Calculated properties

Task: estimate the PET-MAD-S 1.6 (machine-learned potential) result for Ge2SiC (Pmm2) (biaxially strained by +3% in the (001) plane, cell otherwise fixed) (remark: doubtful: it relaxed to a cell whose proportions differ from the given one's by over 8%).
Answer: energy relative to the unstrained cell 21.07 meV/atom and mean in-plane stress, positive in tension 6.642 GPa

Q: What does TM give for TiCr2 (Fd-3m) ([001]–[110] shear strain: +1.12%)?
A: The density of states within about 0.2 eV of the Fermi level is 0.525 states/eV per atom, the energy relative to the unstrained cell is 0.435 meV/atom and the shear stress is 0.950 GPa.

Task: estimate the PBEsol result for MgZn6Te7 (R3m).
Answer: calculated band gap 1.25 eV

Task: estimate the LDA result for As2SO (P-1).
Answer: volume 18.0 Å³/atom

Task: estimate the HSE12 result for Rb2LiAgThO4 (Cm).
Answer: mean electron mass 0.66 m_e

Q: What does PBEsol give for LuMo2Si2 (I4/mmm)?
A: The density of states within about 0.2 eV of the Fermi level is 0.823 states/eV per atom.

Task: estimate the r2SCAN result for B11 TiAg (P4/nmm) (+2.4% uniaxial strain along [110], other dimensions held).
Answer: mean distance to the nearest neighbour 2.852 Å, shortest distance from Ti to its first shell of neighbours 2.785 Å and longest distance from Ti to its first shell of neighbours 2.965 Å

Q: What does r2SCAN give for Mg2PN3 (Cmc2_1)?
A: The longest distance from N to its first shell of neighbours is 1.689 Å.